{"compound": "MoWSi2C4", "space_group": "P3m1", "method": "PBEsol", "incompressibility [GPa]": 236}